| formula | symmetry | case | theory | remark | result |
|---|---|---|---|---|---|
| Na2Te | Fm-3m | +1.6% uniaxial strain along [111] | SCAN | doubtful: the cell may not be fully relaxed | energy difference ΔE with respect to the unstrained lattice 1.474 meV/atom; uniaxial stress σ (positive in tension) 0.636 GPa |
| rhombohedral Sb | R3̄m | -1.2% biaxial strain parallel to (0001) | PBE+D3 | - | energy difference ΔE with respect to the unstrained lattice 2.875 meV/atom; average in-plane normal stress (+ tensile, − compressive) -1.132 GPa |
| GaAl5Sb3As3 | Pm | +1.5% uniaxial strain along [001], other dimensions held | DFT (PBEsol) | - | energy difference ΔE with respect to the unstrained lattice 2.081 meV/atom; uniaxial stress σ (positive in tension) 1.739 GPa |
| ordered Cd₀.₈Zn₀.₂Te | Cm | -1.5% biaxial strain parallel to (001) | MACE-MPA-0 (machine-learned potential) | - | energy difference ΔE with respect to the unstrained lattice 2.308 meV/atom; average in-plane normal stress (+ tensile, − compressive) -0.706 GPa |
| ordered MnS₀.₅Se₀.₅ | C222 | strained +1.12% in shear between [001] and [100] | SevenNet-l3i5 (machine-learned potential) | doubtful | energy difference ΔE with respect to the unstrained lattice 0.127 meV/atom; tangential stress 0.149 GPa |
| S₂W | P6₃/mmc | +4.5% biaxial strain parallel to (0001) | GFN1-xTB (tight binding) | - | energy difference ΔE with respect to the unstrained lattice 47.21 meV/atom; average in-plane normal stress (+ tensile, − compressive) 9.211 GPa |
| SrZrPt2Bi2 | R3m | +2.25% biaxial strain in the (0001) plane, other dimensions held | PET-MAD-S 1.6 (machine-learned potential) | - | energy difference ΔE with respect to the unstrained lattice 14.68 meV/atom; average in-plane normal stress (+ tensile, − compressive) 3.821 GPa |
| mohite (Cu₂S₃Sn) | - | uniaxial [010] strain of -2.4% | MACE-MPA-0 (machine-learned potential) | - | energy difference ΔE with respect to the unstrained lattice 2.371 meV/atom; uniaxial stress σ (positive in tension) -1.538 GPa |
| LiSbSe₂ | Cm | +1.5% biaxial strain parallel to (001) | DFT-LDA | - | energy difference ΔE with respect to the unstrained lattice 3.466 meV/atom; average in-plane normal stress (+ tensile, − compressive) 1.624 GPa |
| Cu2ZnHfS4 | I-4 | +2% uniaxial strain along [110] | PET-OMAD-S (machine-learned potential) | - | energy difference ΔE with respect to the unstrained lattice 1.310 meV/atom; uniaxial stress σ (positive in tension) 1.157 GPa |
| K₃NbO₉Ta₂ | P4/mmm | strained +6.75% in shear between [100] and [001] | r2SCAN meta-GGA | - | energy difference ΔE with respect to the unstrained lattice 19.18 meV/atom; tangential stress 7.189 GPa |
| Bi2RuFeO6 | R3 | +3% biaxial strain in the (0001) plane, other dimensions held | PET-OMat-S (machine-learned potential) | - | energy difference ΔE with respect to the unstrained lattice 20.93 meV/atom; average in-plane normal stress (+ tensile, − compressive) 7.753 GPa |
| AlGaInP₃ | P3m1 | strained +1.5% in shear between [0001] and [112̄0] | DFT (PBE) | - | energy difference ΔE with respect to the unstrained lattice 0.575 meV/atom; tangential stress 0.542 GPa |
| CN₃Nb₂Ti₂ | Pmmm | +1% biaxial strain parallel to (100) | PET-OMAD-S (machine-learned potential) | - | energy difference ΔE with respect to the unstrained lattice 3.398 meV/atom; average in-plane normal stress (+ tensile, − compressive) 5.287 GPa |
| InP | - | -0.5% biaxial strain parallel to (001) | GFN1-xTB (tight binding) | - | energy difference ΔE with respect to the unstrained lattice 0.316 meV/atom; average in-plane normal stress (+ tensile, − compressive) -0.394 GPa |
| BaH2Cu3V2O10 | C2/m | +2% biaxial strain in the (010) plane, other dimensions held | PET-MAD-S 1.6 (machine-learned potential) | - | energy difference ΔE with respect to the unstrained lattice 5.529 meV/atom; average in-plane normal stress (+ tensile, − compressive) 3.562 GPa |
| ordered Ga₀.₇₅Al₀.₂₅N | Pm | uniaxial [010] strain of +2.4% | GFN1-xTB (tight binding) | - | energy difference ΔE with respect to the unstrained lattice 3.242 meV/atom; uniaxial stress σ (positive in tension) 3.369 GPa |
| Cd₃SSe₃Zn | Cm | +3% biaxial strain in (001), no Poisson relaxation | PET-OMAD-S (machine-learned potential) | - | energy difference ΔE with respect to the unstrained lattice 16.26 meV/atom; average in-plane normal stress (+ tensile, − compressive) 3.172 GPa |
| Ge₂IrPt | Pmc2₁ | -3.6% biaxial strain in (010), no Poisson relaxation | MACE-MPA-0 (machine-learned potential) | - | energy difference ΔE with respect to the unstrained lattice 61.06 meV/atom; average in-plane normal stress (+ tensile, − compressive) -18.84 GPa |
| CdMgO₆Sn₂ | R3 | +1% biaxial strain parallel to (0001) | MACE-MPA-0 (machine-learned potential) | - | energy difference ΔE with respect to the unstrained lattice 2.355 meV/atom; average in-plane normal stress (+ tensile, − compressive) 3.043 GPa |
| MnFe2Ni3 | P4/mmm | +1% biaxial strain in the (001) plane | MEAM (force field) | - | energy difference ΔE with respect to the unstrained lattice 2.161 meV/atom; average in-plane normal stress (+ tensile, − compressive) 2.929 GPa |
| BiGe₂Sb₃Te₈ | R3m | +1.5% biaxial strain parallel to (0001) | rev-vdW-DF2 | - | energy difference ΔE with respect to the unstrained lattice 2.902 meV/atom; average in-plane normal stress (+ tensile, − compressive) 0.989 GPa |
| tetragonal BaTiO3 | P4mm | +3% biaxial strain in the (100) plane, other dimensions held | DFT-LDA | - | energy difference ΔE with respect to the unstrained lattice 22.95 meV/atom; average in-plane normal stress (+ tensile, − compressive) 8.941 GPa |
| Cl₆Cs₂Hf | Fm3̄m | +1.5% biaxial strain parallel to (110) | PET-OMat-S+D3(BJ) (machine-learned potential) | - | energy difference ΔE with respect to the unstrained lattice 0.932 meV/atom; average in-plane normal stress (+ tensile, − compressive) 0.295 GPa |